{"compound": "YInN2", "space_group": "P3m1", "method": "PBE", "shear modulus (Hill average) [GPa]": 38.10, "Young's modulus (Hill average) [GPa]": 102.4, "elastic constant C11 [GPa]": 179.4, "elastic constant C12 [GPa]": 94.17, "elastic constant C13 [GPa]": 87.34}
{"compound": "La2FeAlO6", "space_group": "P4/mmm", "system": "P = 12 GPa", "method": "PBE+U", "calculated band gap [eV]": 0.0}
{"compound": "hcp Mg", "space_group": "P63/mmc", "system": "uniaxial [11-20] strain of +2.25%", "method": "LDA", "density of states within about 0.2 eV of the Fermi level [states/eV per atom]": 0.406, "uniaxial stress, positive in tension [GPa]": 0.364}
{"compound": "AgAlSeTe", "space_group": "Cc", "system": "-2.4% equibiaxial strain in (001)", "method": "PBE", "energy relative to the unstrained cell [meV/atom]": 5.144, "mean in-plane stress, positive in tension [GPa]": -1.232}
{"compound": "InGaBSb3", "space_group": "Cm", "method": "MACE-MPA-0 (machine-learned potential)", "volume [Å³/atom]": 27}
{"compound": "tetragonal BaFe2As2", "space_group": "I4/mmm", "system": "+1.6% uniaxial strain along [001], other dimensions held", "method": "PBE", "density of states within about 0.2 eV of the Fermi level [states/eV per atom]": 0.727, "energy relative to the unstrained cell [meV/atom]": 1.401, "uniaxial stress, positive in tension [GPa]": 1.338}
{"compound": "B2 NiAl", "space_group": "Pm-3m", "system": "P = 4 GPa", "expt.": "NiAl (B2, Pm-3m) at ambient pressure: a = 2.88 Å (kappa-iii precipitate in cast nickel-aluminium bronze); NiAl (Pm-3m) at ambient pressure: density 5.86 g/cm³", "method": "r²SCAN", "lattice constant a [Å]": 2.841, "density [g/cm³]": 6.204, "mean distance to the nearest neighbour [Å]": 2.460, "shortest distance from Al to its first shell of neighbours [Å]": 2.460, "longest distance from Al to its first shell of neighbours [Å]": 2.460, "change in volume [%]": -2.130}
{"compound": "PbTiO3", "space_group": "R3m", "method": "GW (G0W0 from LDA)", "calculated smallest direct gap [eV]": 3.679}
{"compound": "Co6ZnGeC2", "space_group": "P4/mmm", "method": "r²SCAN", "volume [Å³/atom]": 10}
{"compound": "BaSnO2Te", "space_group": "P4/mmm", "method": "PBE", "density [g/cm³]": 6.020, "mean distance to the nearest neighbour [Å]": 2.552, "lattice constant a [Å]": 4.497, "lattice constant c [Å]": 5.669, "mean distance from the Te site to its 2 nearest neighbours [Å]": 2.835}
{"compound": "fluorite-type CoSi2", "space_group": "Fm-3m", "method": "optB88-vdW", "lowest optical phonon at the zone centre (negative if imaginary) [cm⁻¹]": 314.4}
{"compound": "TiMoN", "space_group": "P3m1", "method": "PET-OMat-S (machine-learned potential)", "volume [Å³/atom]": 12}